{"formula": "Co2 Mn1", "sg": "Cmcm, orthorhombic", "case": "(010) facet, 6.3 Å film", "xc": "GGA-PBEsol", "specific surface energy [J m-2]": 3.45}
{"formula": "lanthanum platinum bismuthide (LaPtBi)", "sg": "P63mc, hexagonal", "case": "(11-20) facet, 4.7 Å film", "xc": "r2SCAN+SOC", "ionisation energy [eV]": 3.95}
{"formula": "Ba3Mg2", "sg": "P4/mmm", "case": "(101) surface, 16.8 Å film", "xc": "HSE", "D(E) averaged from about 0.2 eV below to about 0.2 eV above EF [states/eV per atom]": 0.997}
{"formula": "Hf3 In4", "sg": "P4/mbm, tetragonal", "case": "(110) facet, 14.3 Å film", "xc": "r²SCAN", "workfunction [eV]": 4.14}
{"formula": "Ge1 Si7 Ta1 W3", "sg": "P4mm, tetragonal", "case": "W-site Nb (next to 10 Si), 16.7% Nb", "xc": "BEEF-vdW", "D(E) averaged from about 0.4 eV below to about 0.4 eV above EF [states/eV per atom]": 0.236}
{"formula": "Sb2 Se2 Te1", "sg": "R3m, rhombohedral", "case": "Sb-site Zr (next to 6 Se), 1 in 14", "xc": "optB88-vdW", "substitution energy E_sub [eV]": -2.70}
{"formula": "In1 S3 Y4", "sg": "I4/mmm, tetragonal", "xc": "GGA-PBEsol", "elastic constant C33 [GPa]": 211.7, "elastic constant C44 [GPa]": 30.71, "maximum phonon frequency at Γ (simulation cell) [cm^-1]": 310.6, "Poisson's ratio (Voigt–Reuss–Hill average)": 0.257, "polycrystalline P-wave velocity [km/s]": 5.287, "transverse acoustic velocity vT in polycrystalline form [km/s]": 3.024}
{"formula": "LT-TiPtGe", "case": "Pt-site Sc, 1 in 8", "xc": "r²SCAN", "total spin magnetic moment of the cell [μ_B]": 3.001, "largest atomic spin magnetic moment [μ_B]": 0.612}
{"formula": "Nb1 S8 Ta1 W2", "sg": "P3m1, trigonal", "case": "neutral W vacancy (site 2 of 2), 36-atom cell", "xc": "r2SCAN+rVV10", "D(E) averaged from about 0.4 eV below to about 0.4 eV above EF [states/eV per atom]": 0.374}
{"formula": "Ir5 Sc1 Ti4", "sg": "P4/mmm, tetragonal", "xc": "SevenNet-l3i5 (machine-learned potential)", "cell volume per atom [Å³/atom]": 15.5}
{"formula": "Cd3Hg3S2Te4", "sg": "Pm", "case": "neutral Te vacancy (site 2 of 4), 24-atom cell, from the pure elements", "xc": "HSE", "remark": "doubtful: it includes the strain energy of another functional's geometry", "ΔEf [eV]": 1.70}
{"formula": "TaIrNiZn", "sg": "I-4m2", "xc": "GGA-PBEsol", "lowest zone-centre optic mode frequency (negative when imaginary) [cm^-1]": 140.5}
{"formula": "LaCo2Zn5", "sg": "Immm", "case": "(010) surface, 7.2 Å film", "xc": "HSE12s", "remark": "doubtful: it includes the strain energy of another functional's geometry", "specific surface energy [J m-2]": 1.15}
{"formula": "Cd5STe4", "sg": "I-4m2", "case": "neutral Te interstitial, 30-atom cell, from the pure elements", "xc": "SevenNet-l3i5 (machine-learned potential)", "ΔEf [eV]": 1.47}
{"formula": "cesium dibromoiodate(I) (CsIBr2)", "sg": "R-3m, rhombohedral", "case": "(11-20) facet, 6.4 Å film", "xc": "rev-vdW-DF2", "ionisation energy [eV]": 6.36}
{"formula": "In1 N3 Sc1 Y1", "sg": "P4/nmm, tetragonal", "case": "(100) facet, 5.0 Å film", "xc": "r²SCAN", "specific surface energy [J m-2]": 2.48}
{"formula": "Hf3 S4 Se4 Sn1", "sg": "P3m1, trigonal", "case": "S-site Sb (site 2 of 4), 1 in 12", "xc": "rev-vdW-DF2", "remark": "doubtful", "total spin magnetic moment of the cell [μ_B]": 0.106, "largest atomic spin magnetic moment [μ_B]": 0.017}
{"formula": "Ba1 Cu2 Hf1 Se4", "sg": "I222, orthorhombic", "case": "(001) facet, 12.7 Å film", "xc": "HSE", "electron affinity [eV]": 3.10}
{"formula": "Lu2Pt", "sg": "Pnma", "case": "(010) surface, 9.2 Å film", "xc": "GGA-PBEsol", "D(E) averaged from about 0.4 eV below to about 0.4 eV above EF [states/eV per atom]": 0.920}
{"formula": "NbFeGe", "sg": "Pnma", "case": "(010) surface, 7.6 Å film", "xc": "r²SCAN", "nearest-neighbor distance averaged over all atoms [angstrom]": 2.454, "film thickness measured between the outermost atomic centers [angstrom]": 6.383, "minimum nearest-neighbour distance [angstrom]": 2.338}
{"formula": "Al2 As3 In1", "sg": "P3m1, trigonal", "xc": "HSE", "calculated widest DOS gap near the Fermi level EF [eV]": 1.634, "calculated energy gap between occupied and unoccupied states [eV]": 1.634}
{"formula": "InAl4N2P3", "sg": "R3m", "case": "(11-20) surface, 7.3 Å film", "xc": "HSE", "specific surface energy [J m-2]": 0.67}
{"formula": "Se3 Y1 Zr1", "sg": "P21/m, monoclinic", "case": "(010) facet, 3.8 Å film", "xc": "r2SCAN+SOC", "specific surface energy [J m-2]": 0.42}
{"formula": "Al2 Cu1", "sg": "P21/m, monoclinic", "case": "(010) facet, 5.6 Å film", "xc": "HSE", "D(E) averaged from about 0.2 eV below to about 0.2 eV above EF [states/eV per atom]": 0.305}
{"formula": "Mg2GaAl2", "sg": "P2/m", "xc": "r²SCAN", "minimum nearest-neighbour distance [angstrom]": 2.660}
{"formula": "Au4 Ca3 Ge2", "sg": "C2/m, monoclinic", "xc": "GGA-PBEsol", "D(E) averaged from about 0.2 eV below to about 0.2 eV above EF [states/eV per atom]": 0.429, "isotropic shear modulus μ (Hill approximation) [GPa]": 29.46, "Hill Young's modulus EH [GPa]": 77.41, "Poisson's ratio (Voigt–Reuss–Hill average)": 0.314, "polycrystalline P-wave velocity [km/s]": 3.441, "transverse acoustic velocity vT in polycrystalline form [km/s]": 1.792}
{"formula": "Ir3 Zn7", "sg": "C2/m, monoclinic", "case": "(100) facet, 13.3 Å film", "xc": "r²SCAN", "workfunction [eV]": 4.81}
{"formula": "At1 Co1 O6 Ra1", "sg": "P312, trigonal", "xc": "r²SCAN", "unit-cell parameter a [angstrom]": 5.192, "c-axis lattice parameter [angstrom]": 6.050}
{"formula": "C1 Ge7 Si4", "sg": "Cm, monoclinic", "case": "neutral Si on the Ge site (site 5 of 7), 36-atom cell", "xc": "r²SCAN", "D(E) averaged from about 0.4 eV below to about 0.4 eV above EF [states/eV per atom]": 0.063}
{"formula": "SrCu2As2", "sg": "P4/nmm", "case": "(100) surface, 4.2 Å film", "xc": "HSE", "D(E) averaged from about 0.2 eV below to about 0.2 eV above EF [states/eV per atom]": 0.318}
{"formula": "C4 Mo1 Si2 Ta1", "sg": "P3m1, trigonal", "xc": "HSE", "D(E) averaged from about 0.4 eV below to about 0.4 eV above EF [states/eV per atom]": 0.297}
{"formula": "PdPS", "sg": "P213", "xc": "GGA-PBEsol", "D(E) averaged from about 0.4 eV below to about 0.4 eV above EF [states/eV per atom]": 0.457, "isotropic shear modulus μ (Hill approximation) [GPa]": 45.75, "Hill Young's modulus EH [GPa]": 122.8, "elastic constant C11 [GPa]": 205.5, "elastic constant C12 [GPa]": 92.45, "elastic constant C44 [GPa]": 39.71}